First-principles data

[RPBE//r2SCAN+rVV10] bare amorphous Al2O3, reaction Al* + Hacnac(g) → Al(acnac)* + H* (on O) (acnac = 4-iminopent-2-en-2-olate) at a top Al atom (originally bonded to 3 O), 1.11 nm² cell (remark: not checked against measurements; one patch of a glass that a learned potential made): reaction energy of the ligand's uptake = -1.37 eV